Pb on Sn's site in rutile SnO2 in P42/mnm was studied in r²SCAN (remark: this charge state isn't settled), where its nearest-neighbour distance dNN of Pb (neighbour: O), charge +1 equals 2.09 angstrom and its Pb dopant offset from the lattice site at q = +1 equals 0.08 angstrom.

Pb on Zn's site in Zn2SnO4 in P4122 (on the 4c site with 4 O neighbours at a mean 1.99 Å) was studied in DD-RSH-CAM, where its nearest-neighbour distance dNN of Pb (neighbour: O), charge +2 equals 2.02 angstrom, its Pb dopant offset from the lattice site at q = +2 equals 0.02 angstrom, its nearest-neighbour distance dNN of Pb (neighbour: O), charge +1 equals 2.14 angstrom, its Pb dopant offset from the lattice site at q = +1 equals 0.04 angstrom, its nearest-neighbour distance dNN of Pb (neighbour: O), charge 0 equals 2.24 angstrom and its Pb dopant offset from the lattice site at q = 0 equals 0.04 angstrom.

Within DD-RSH-CAM, a lead-on-yttrium substitution (Pb_Y) in bixbyite yttrium(III) oxide (on the 8a site with 6 O neighbours at a mean 2.28 Å) is found to have a nearest-neighbour distance dNN of Pb (neighbour: O), charge +1 of 2.18 angstrom, a Pb dopant offset from the lattice site at q = +1 of 0.00 angstrom, a nearest-neighbour distance dNN of Pb (neighbour: O), charge -1 of 2.50 angstrom, a Pb dopant offset from the lattice site at q = -1 of 0.00 angstrom, a nearest-neighbour distance dNN of Pb (neighbour: O), charge -2 of 2.50 angstrom and a Pb dopant offset from the lattice site at q = -2 of 0.33 angstrom.

Within HSE, a lead-on-tungsten substitution (Pb_W) in tungstic oxide in P2_1/c (remark: this charge state isn't settled) is found to have a nearest-neighbour distance dNN of Pb (neighbour: O), charge +2 of 2.00 angstrom, a Pb dopant offset from the lattice site at q = +2 of 0.42 angstrom, a nearest-neighbour distance dNN of Pb (neighbour: O), charge -2 of 2.04 angstrom, a Pb dopant offset from the lattice site at q = -2 of 0.08 angstrom, a nearest-neighbour distance dNN of Pb (neighbour: O), charge -3 of 2.03 angstrom and a Pb dopant offset from the lattice site at q = -3 of 0.11 angstrom.